Formula, Symmetry, Theory, Remark, Mixing enthalpy with respect to C2/m Cu2Pd5 and C2/m Cu2Ni5 [meV atom⁻¹]
Cu2Ni4Pd, "Cm, monoclinic", DFT-LDA, doubtful: it includes the strain energy of another functional's geometry, 28.37